Simulation summary

At the HSE06 on r2SCAN geometries level, an O atom (bonded to 1 In, 1 Ga and 1 Zn; 2.45 Å from the defect) at interstitial H (charge -1; as H on metal; nearest metals Ga at 1.6 Å, In at 2.3 Å, Zn at 2.7 Å, Ga at 3.0 Å and Ga at 3.0 Å) in InGaZnO4 (amorphous, low density, 4.75 g/cm³) (remark: such values missed their lab check; a learned potential made the glass; usually not the lowest form at this charge; includes a lasting rearrangement of the glass) shows a C_Q(¹⁷O) of 6.38 MHz.
According to HSE06 on r2SCAN geometries, an O atom (bonded to 1 In, 1 Ga and 2 Zn at 1.86 to 2.42 Å) in amorphous In-Ga-Zn-O (In:Ga:Zn = 3:1:2) (melt-quench model no. 5, without defects) (remark: such values missed their lab check; a learned potential made the glass) has a C_Q(¹⁷O) of 3.94 MHz.